DFT results

O vacancy near the interface of SiO2 on Si0.75Ge0.25(001) strained to Si, at a depth of 0.7 Å in amorphous SiO2 from interface 2, 2-fold coordinated by Si / HSE06 (remark: one site in one model; one charge is only metastable; this method missed its lab check) / vertical charge transition level above the Si0.75Ge0.25 VBM (charge +2 → +1): 0.17 eV / relaxation energy after the vertical transition from charge +2 to +1: 0.41 eV / mass-weighted distortion ΔQ (+2/+1): 2.9 amu^½ Å